Q: What does a mean-field microkinetic model on r2SCAN+rVV10//rev-vdW-DF2 (worse than guessing on published processes) give for ABC-type thermal ALD of IrSi (A = Ir(CH2CHCH2)(CO)3, B = SiHCl3, C = H2) on Si-terminated IrSi(011) (cell axes b < a < c) (doses: 10 Pa for 2 s then 100 Pa for 10 s then 100 Pa for 10 s, with 5 s purges) (remark: this model missed its lab check; growth from the precursor alone may be false; the model has no sink for the precursor's carbon, so any that stays limits growth; no growth of IrSi, with solid C favoured; that may be false, as this functional puts deposition too far uphill; not yet steady)?
A: The net Ir growth per cycle at 200 °C is 0.00 atoms/nm² and the net Si growth per cycle at 200 °C is 0.0056 atoms/nm².